First-principles data

## Si$_{3}$N$_{4}$/GaN stack with interfaces on the polar GaN faces, N atom (bonded to 2 Si at 1.76 to 1.77 Å and 1 Ga at 1.97 Å; 2.6 Å from the defect's centre; 1.1 Å into the amorphous Si3N4 from the interface at the Ga face (0001) of GaN) at an N dangling bond (backed by two Si and one Ga) (charge 0; spin moment 1 μB; 1.2 Å into the amorphous Si3N4 from the interface at the Ga face (0001) of GaN) in a stack
HSE06 results
remark: one small model of the interface; the carrier is trapped on other atoms nearby
ground-state intrinsic atomic orbital (IAO) charge on the nitrogen atom: -0.78 e

## Al$_{2}$SiO$_{5}$-on-GaN heterostructure with (0001) substrate orientation, N atom (bonded to 1 Si at 1.71 Å and 3 Ga at 2.00 to 2.13 Å; bonded to the added Si; 1.5 Å into the GaN from the interface at the Ga face (0001) of GaN) at a Ga dangling bond (backed by three N) with Si in place of the Ga (charge +2; 1.4 Å into the GaN from the interface at the Ga face (0001) of GaN) in a stack
HSE06 results
remark: one small model of the interface
ground-state intrinsic atomic orbital (IAO) charge on the nitrogen atom: -0.91 e

## SiO$_{2}$ over Si$_{3}$N$_{4}$, N atom (bonded to 2 Si at 1.73 to 1.76 Å and 1 P at 1.76 Å; bonded to the added P; 1.9 Å into the amorphous Si3N4 from the interface) at a Si dangling bond (backed by three N) with P in place of the Si (charge 0; 2.1 Å into the amorphous Si3N4 from the interface) in a stack
HSE06 results
remark: one small model of the interface
ground-state intrinsic atomic orbital (IAO) charge on the nitrogen atom: -1.05 e

## (001)Si/Si$_{3}$N$_{4}$ structure, N atom (bonded to 2 Si at 1.62 to 1.68 Å with an angle of 132°; 4.0 Å from the defect's centre; 0.4 Å into the amorphous Si3N4 from the interface) at a Si vacancy (charge 0; 2.5 Å into the Si from the interface) in a stack
HSE06 results
remark: one small model of the interface; atoms move off their sites
ground-state intrinsic atomic orbital (IAO) charge on the nitrogen atom: -1.05 e